Calculated properties

formula & symmetry & method & result \\
\hline
Li3AlAs2 & Ibam & r2SCAN shifted to the HSE06 gap & refractive index in the long-wavelength limit 2.84; electronic dielectric constant 8.06; refractive index at 589 nm 3.19; Δn(λ → ∞) 0.163; birefringence value (Δn) at λ = 589 nm 0.215; photon energy hν at the 1 per micron onset of direct absorption 2.46 eV \\
Cu5Au5Al2 intermetallic & C2/m & DFT-r2SCAN & shortest Au–Al bond length 2.60 Å; shortest Cu–Au bond length 2.62 Å; shortest Cu–Al bond length 2.67 Å \\
C8H5KO4 & Pca21 & r2SCAN+rVV10 & pressure coefficient of the band gap dE_g/dP -18.2 meV/GPa; calculated hydrostatic deformation potential of the gap (dE_g/dlnV) 0.28 eV; calculated hydrostatic deformation potential of the lowest direct gap (dE/d ln V) 0.28 eV; bulk modulus 15.3 GPa \\
KHgBe2F8 & C2/m & DFT-r2SCAN & CBM effective mass 17.00 m0 \\
La3Pd4Cu4 intermetallic & Immm & DFT-r2SCAN & calculated E_gap 0.00 eV \\
Sc10Ge3Sb3 & P-62m & DFT-r2SCAN & Fermi-level density of states 0.71 per eV per atom \\
Y2Co3 intermetallic & Cmce & DFT-r2SCAN & elastic tensor component C11 114 GPa; elastic tensor component C12 70.4 GPa; elastic tensor component C13 76.1 GPa; elastic tensor component C22 130 GPa; elastic tensor component C23 71.3 GPa; elastic tensor component C33 133 GPa \\
sodium cadmium actinium fluoride Na2CdAcF8 & Pmmm & DFT-r2SCAN & cell volume per atom 14.6 Å^3/atom \\
K4ZnO3 & P-1 & DFT-r2SCAN & CBM effective mass 0.45 m0 \\
NiRhPd & I4mm & DFT-r2SCAN & partial DOS of Ni 3d states at E_F per eV and Ni atom 1.15; partial DOS of Rh 4d states at E_F per eV and Rh atom 0.87; partial DOS of Pd 4d states at E_F per eV and Pd atom 0.45 \\
TiPd3Al2 intermetallic & P4/mmm & DFT-r2SCAN & Drude plasma frequency 5.20 eV; RMS Fermi velocity 5.17 ×10⁵ m/s; ρ·λ 10.4 ×10⁻¹⁶ Ω m²; ω_p,min 3.75 eV; maximum plasma frequency 5.78 eV; ρλ product along the best axis 8.22 ×10⁻¹⁶ Ω m² \\
UAu2In intermetallic & Fm-3m & DFT-r2SCAN & compression modulus 102 GPa \\
Sr3Cu4 & Cmcm & DFT-r2SCAN & shortest Cu–Cu bond length 2.50 Å; shortest Sr–Cu bond length 3.02 Å \\
barium rhodium oxide Ba4RhO6 & R-3c & DFT-r2SCAN & CBM effective mass 32.00 m0 \\
rubidium yttrium copper bromide RbYCuBr5 & C2/c & r2SCAN+rVV10 & ⟨V_Bader⟩(Rb) 29.3 Å3; ⟨V_Bader⟩(Y) 14.8 Å3; ⟨V_Bader⟩(Cu) 16.1 Å3; ⟨V_Bader⟩(Br) 39.8 Å3 \\
strontium americium oxide Sr2AmO4 & Pbam & DFT-r2SCAN & ⟨V_Bader⟩(Sr) 16.9 Å3; ⟨V_Bader⟩(Am) 16.3 Å3; ⟨V_Bader⟩(O) 15.6 Å3 \\